Calculated properties

* tetragonal CdHgZn2S4 in I-4: r²SCAN+D3(BJ) harmonic average of the effective mass of holes over crystal directions 0.390 m_0
* Sr2CN2I2 in C2/m: DFT (PBEsol) frequency of the lowest Γ-point optical mode (negative values denote imaginary frequencies) 51.49 cm⁻¹
* rhombohedral Y2IrNi3 in R-3m: LDA (VWN) N(E) within ~0.2 eV of EF 0.922 states/eV per atom
* rhombohedral W2NiAl3 in R-3m, -4.5% uniaxial strain parallel to [0001]: hybrid DFT (HSE06) frequency of the lowest Γ-point optical mode (negative values denote imaginary frequencies) 115.5 cm⁻¹